Si: silicon with 1 H added and 2 Si removed, in charge state −1, structure 53e206; PBEsol; energy from the start: -1.20 eV
HfO2: monoclinic HfO2 with 1 Ag, 1 C, 1 O and 1 H added, in charge state +2, structure a72be4; PBEsol; energy from the start: -4.07 eV
Ge: germanium with 1 F and 1 Ge added, in charge state +1, structure 97ddef; PBEsol; energy from the start: 0.91 eV
AlN: AlN with 2 C and 1 H added, structure e828e7; PBEsol; energy from the start: -4.98 eV